Crystal, Space group, Functional, Fraction of hole scattering due to polar phonons in the pure crystal at 900 K [%], AMSET p-type PF_best/PF_worst at 900 K and the optimal doping for the best axis, Maximum p-type power factor along the best axis at 900 K from AMSET [μW/(cm K²)], AMSET-predicted p-type electrical conductivity at a carrier density of 10¹⁹ cm⁻³ and T = 900 K [S/cm], Hole drift mobility μ computed using AMSET at a carrier density of 10¹⁹ cm⁻³ and 900 K [cm² V⁻¹ s⁻¹]
BeSnP2, I-42d, "AMSET without the carriers' screening of phonons (r2SCAN's bands fitted to HSE06's, with spin-orbit coupling)", 87, 1.0, 61.5, 72, 45